Formula; Space group; Case; Method; Remark; Shortest N–C interatomic distance [Å]; Bond-stretching force constant k between N and its nearest C neighbor [eV/Å²]; Radial distance R of the 2 nearest Si atoms from N [Å]; Harmonic nitrogen–silicon stretch constant for the 2 closest silicon atoms [eV/Å²]
3C-SiC; F-43m, no. 216; N_i, electrically neutral, paramagnetic with 1 unpaired e⁻; DFT (PBEsol); "from a small supercell, whose images affect the defect strongly; rough, as its distortion may be an artifact of one k-point"; 1.38; 34.6; 1.71; 19.4